Computed values

Q: What does r2SCAN give for Ca8Cu2In (space group C2/m)?
A: The n(Cu 3d) per atom summed over filled states is 9.9, the copper 3d band centre (filled states only, Fermi level at zero) is -2.96 eV, the n(In 5s) per atom summed over filled states is 1.7, the indium 5s band centre (filled states only, Fermi level at zero) is -5.10 eV, the n(In 5p) per atom summed over filled states is 3.8 and the indium 5p band centre (filled states only, Fermi level at zero) is -1.16 eV.